Simulation summary

| compound | space group | case | theory | remark | result |
|---|---|---|---|---|---|
| a-In-Ga-O (cation ratio In:Ga = 3:1) | - | O atom (bonded to 3 In and 1 Ga; 3.78 Å from the defect) at an O vacancy (charge 0; the missing O was bonded to 3 In and 1 Ga; nearest metals In at 1.8 Å, In at 2.0 Å, Ga at 2.1 Å, In at 2.7 Å and Ga at 3.7 Å) | LAK on r2SCAN geometries | such values missed their lab check; a learned potential made the glass; it may ionize in a larger cell | ¹⁷O quadrupolar coupling constant C_Q 1.83 MHz |
| SiF2I2* → SiFI2* + F* on Si/Ti-terminated Ti5Si3(0001) | - | - | r2SCAN+rVV10//rev-vdW-DF2 | the same calculation in rev-vdW-DF2 missed its lab check; run without spin, with rev-vdW-DF2's change with spin added; the program warned about an electronic state; an adsorbate has partly split; the barrier may be too low, as DFT didn't follow the whole path; it probably has a faster way to split | reaction barrier measured from the adsorbed reactant 0.27 eV |
| ferroelectric Pca2_1 Hf0.5Zr0.5O2(111) film sandwiched between Ru(0001) electrodes under short-circuit conditions | - | 6 cation planes thick, ordered alloy, hcp Ru strained to fit the film, abrupt single-domain model, polarization counted from cubic fluorite, with W in place of the metal of the electrode's first plane at its top interface, at the bottom electrode | PBEsol with a finer k-mesh on r2SCAN+rVV10 geometries | the same calculation in r2SCAN+rVV10 missed its lab check; includes any change in the interface's bonding | electron barrier change ΔΦn upon polarization switching (away from the electrode minus toward it) -0.26 eV |
| C2H6 adsorbed on bare In0.5Ga0.5As(110) | - | coverage 0.69 per nm², intact | r2SCAN+rVV10 | this method missed its lab check; the alloy is an ordered stand-in | binding energy to the surface (negative if bound) -0.30 eV |
| B-Nb2O5 | C2/c, no. 15 | Cr_i center | DFT (r2SCAN) | - | Bader charge of the Cr atom in charge state +6 2.28 e; Bader charge of the Cr atom in charge state +5 2.19 e; Bader charge of the Cr atom in charge state +4 2.06 e; Bader charge of the Cr atom in charge state +3 1.86 e; Bader charge of the Cr atom in charge state +2 1.80 e; Bader charge of the Cr atom in charge state +1 1.74 e |
| HCOOH(ads) → HCO(ads) + OH(ads) on Ir(111) at an acac precoverage of 1.9 nm⁻² | - | 1.61 nm² cell, acac: acetylacetonate | optB88-vdW//rev-vdW-DF2 | the same calculation in rev-vdW-DF2 missed its lab check on clean surfaces' barriers | reaction barrier measured from the adsorbed reactant 0.30 eV; activation barrier for the back reaction starting from separately adsorbed products 0.36 eV |
| Pt_Zr in ZrSi2(021) (Si-terminated, site depth 1.1 Å) | - | in the c < a < b setting | rev-vdW-DF2 | this method missed its lab check on pure metals | E_sub (Pt replacing Zr, solid Pt and Zr as references) 1.40 eV; energy of segregation from the corresponding site 4.6 Å deep to this site (negative if favorable) -1.35 eV |
| a shorted capacitor of polar (Pca21) Hf0.5Zr0.5O2 (001) between O-ended IrO2(100) electrodes | - | 8 cation planes thick, ordered alloy, rutile IrO2 strained to fit the film, abrupt single-domain model, polarization counted from cubic fluorite, with 1 O removed for each outermost cation at its top interface, polarized away from the top interface | PBEsol on r2SCAN+rVV10 geometries | the same calculation in HSE06 missed its lab check; an electrode reconstructed | Schottky barrier for electrons ΦBn (P away from the contact) 2.03 eV; n-type SBH (polarization into the interface) 1.16 eV; p-type Schottky barrier with polarisation pointing away from the interface 1.98 eV; φBp at the interface where P points from the film into the electrode 2.85 eV |
| GaAs | - | Si_Ga-H_i pair, charge +1, spin 1/2, about C3v symmetry, nucleus: Ga with 4 As at 2.44 to 2.46 Å, 5.88 Å from the atom with the most spin, mean of 3 alike | r2SCAN on HSE06 geometries | this charge is never the stable one; the isotropic part lacks core polarization; in a test radical the isotropic part was over 25% off the all-electron value | isotropic hyperfine parameter a(⁶⁹Ga) 46.8 MHz; Ga-69 dipolar hyperfine constant A_dip (A∥ = A_iso + 2A_dip) 3.85 MHz |
| α-cristobalite SiO2(101) with a single-silanol density of 4.9 nm⁻² | - | band of the Si-O stretch of OH bonded to Si (mixed with the bend of OH bonded to Si; motion of the slab's own bonds; one mode per cell) at the reacting site before the step Hf-O-H* + Zr(NMe2)4 → Hf-O-Zr(NMe2)3* + HNMe2 (earlier: HfCl4 binds at O-H and loses Cl as HCl, then H2O replaces the grafted group's Cl with OH, releasing HCl (three times)), lateral cell size 1.6 nm² | DFT-PBEsol | - | avg. bond length (stretching bonds) 1.621 Å |
| Hf(NH3)Cl* → Hf(NH2)Cl* + H* on Hf/N-terminated HfN(100) | - | - | r2SCAN+rVV10//rev-vdW-DF2 | this method puts whole depositions too far uphill | reaction energy relative to isolated adsorbed species, without coadsorbate interactions -2.00 eV |
| Ga vacancy near the interface of Al2O3 on In0.5Ga0.5As(001) with As surface termination | - | In0.5Ga0.5As side of interface 2, 2.4 Å in, lower (001) face of In0.5Ga0.5As with As termination against Al2O3, 4 As first neighbours | HISS | one site in one model; a metastable level in HSE06; the defect moves or rebonds away from this site; not converged with the cell's size; the same calculation in HSE06 missed its lab check | (+3/+2) charge transition level above the VBM of In0.5Ga0.5As 0.75 eV; (0/-1) charge transition level above the VBM of In0.5Ga0.5As 0.77 eV |
| subsurface interstitial Cl under the N-terminated ε-TaN(10-11) surface | - | 1.2 Cl atoms/nm², most stable site 2.15 to 4.3 Å deep | rev-vdW-DF2 | metastable, as a structure with a displaced host atom lies lower | greatest distance moved by a host atom 0.36 Å; elastic strain energy stored in the host lattice 3.20 eV |
| Li-doped tetragonal (P42/nmc) Hf0.5Zr0.5O2 with Li on 6.25% of cation sites and compensating vacancies on 4.69% of O sites | - | zero stress, one Hf15Zr15Li2O61 special quasirandom structure (SQS) | DFT-PBEsol | the same calculation in r2SCAN+rVV10 missed its lab check; the tetragonal cell is distorted, and is tetragonal only on average; the cell is held, and may deform if free; nearer to cubic than to tetragonal | tr(ε^S)/3 (static, relative) 28.7; ε_min^S (static, smallest principal value) 25.3; second-largest principal static permittivity at constant strain 29.5; highest principal static relative permittivity at constant strain 31.2 |
| GaMe3 adsorbed on bare Si(111), with adatoms and rest atoms (2×2) | - | coverage 0.65 per nm², reacted: split into GaC2H6 (on Si) and CH3 (on Si), 1 Ga-C bond opened | HSE06-D3//r2SCAN+rVV10 | the same calculation in r2SCAN+rVV10 missed its lab check; other products may be lower | reactive chemisorption energy, gas-phase reference (negative = exothermic) -2.76 eV |
| β-Ga2O3 | C2/m, no. 12 | S_O-V_O pair, first O site 3-coordinate by Ga, mean 1.91 Å, second O site 4-coordinate by Ga, mean 2.01 Å, spin-only moments 1 μB (charge +3) and 0 μB (charge +2) | hybrid DFT (HSE06) | one charge is never the lowest (negative U); the same atoms are lower as another defect; the pair isn't bound at some charges; from an extrapolated curve; such barriers missed their lab check, and real ones can be far lower | classical barrier for electron capture at charge state +3 (configuration-coordinate diagram) 0.88 eV |
| h-BN | - | P_i center | r2SCAN+rVV10 | - | Bader charge of the P atom in charge state -3 -1.03 e |
| a-InGaZnO (In:Ga:Zn = 1:3:6) | - | Zn atom (bonded to 3 O and 1 H; to 4 O without the defect; 1.68 Å from the defect) at an O vacancy holding one H (charge +1; as H on metal; the missing O was bonded to 1 In, 1 Ga and 2 Zn; nearest metals Zn at 1.9 Å, Zn at 2.0 Å, Ga at 2.4 Å, In at 2.4 Å and Zn at 2.9 Å) | DFT (r2SCAN) | such values missed their lab check; a learned potential made the glass | QCC C_Q for Zn-67 -17.1 MHz; asymmetry parameter η of the electric field gradient tensor 0.37 |
| Ga on Si's site near the interface of SiO2 on Si3N4 | - | 1.1 Å into the amorphous SiO2 from interface 2, at a site bonded to 1 N + 3 O | hybrid DFT (HSE06) | one site in one model | integrated spin density in charge state 0 1 Bohr magnetons; minimum bond length at the Ga atom (Ga–O bond), charge state 0 1.790 Å; IAO charge of the Ga atom, charge state 0 1.14 e; Hirshfeld spin on the main spin-bearing atom, N, q = 0 0.61 Bohr magnetons |
| gaseous SiHMeCl2 | - | name: dichloro(methyl)silane | binary-encounter-Bethe (BEB) theory on G0W0 levels//ωB97X-D3(BJ) | this method missed its lab check | maximum total electron-impact ionization cross section 13.2 Å² |
| a-In-Zn-O (cation ratio In:Zn = 1:2) | - | Zn atom (with a share of the trapped electrons; neighbours O at 2.01, 2.03 and 2.06 Å; nearest metal Zn at 2.40 Å; 1.91 Å from the defect) at an O vacancy holding one H (charge -1; as H on metal; the missing O was bonded to 1 In and 3 Zn; nearest metals Zn at 1.9 Å, Zn at 2.1 Å, In at 2.3 Å, Zn at 2.4 Å and Zn at 2.8 Å) | DFT (r2SCAN) | such values missed their lab check; a learned potential made the glass; it may ionize in a larger cell; metals trap two of the electrons, and in HSE06 such forms are almost never as stable as charge +1 | QCC C_Q for Zn-67 15.2 MHz; asymmetry parameter η of the electric field gradient tensor 0.78 |
| bare (100) facet of ZrN | - | etch step *NH2 + *NH → *N + NH3(g) (NH3 forming from NH2 and a neighbouring NH; once the site has reacted with 3 HF), lateral cell area of 1.36 nm² | rev-vdW-DF2//r2SCAN+rVV10 | not checked against measurements; a better way to the gas may need less; its electronic state is in doubt | E_des of the gaseous product 1.49 eV |
| (Al, V) co-doped monoclinic ZrO2 (P21/c) with 3.12% Al and 3.12% V on the cation sites | - | zero stress, one Zr30AlVO64 special quasirandom structure (SQS) | r2SCAN+rVV10 | not checked against measurements | VRH bulk modulus 199 GPa; GH 84 GPa |
| unmodified AlN (10-10) surface | - | ordered monolayer of the phosphonic acid C2H7O3P (R-PO(OH)2 → RPO3H* + H*, R = ethyl, H* on a surface anion), surface density 2.59 molecules per nm², 2 in each cell | rev-vdW-DF2 | protons moved, so the layer isn't quite the equation's product | average number of bonds between adsorbate and surface, Nb 2 per molecule; average O(molecule)–Al(surface) bond distance 1.76 Å |